{"formula": "bare anatase TiO2(101) slab", "case": "ordered monolayer of the thiol C6H6S (R-SH → RS* + H*, R = phenyl, H* on a surface anion), areal density 2.58 nm⁻², 1-molecule supercell", "xc": "r2SCAN+rVV10 on rev-vdW-DF2 geometries", "remark": "this kind of calculation missed its lab check; such changes were mostly too negative; protons moved, so the layer isn't quite the equation's product", "vacuum level shift ΔE_vac on coating, excluding band bending [eV]": -1.10}